First-principles data

* Mg₆SiO₈ [Fm-3m]: NEVPT2 Ni(II) ³T2 crystal-field band energy 1.152 eV, position of the ³A_2(³F) → ³T_1(³F) band of Ni²⁺ 1.95 eV, E(³T_1(P)) of Ni²⁺ 3.51 eV
* tristrontium aluminate (Sr₃Al₂O₆) [I4/mmm]: G0W0 from r2SCAN (with r2SCAN's spin-orbit coupling added) computed G₀W₀+SOC gap difference Eg(direct) − Eg(fundamental) 0.20 eV
* scheelite-type potassium periodate: r²SCAN formation energy -0.76 eV atom⁻¹ [experiment: formation enthalpy = -467.23 kJ/mol (298 K)]
* SiAs₄S₈ (110) [F-43m]: r2SCAN+rVV10 γ_surf 0.26 J m-2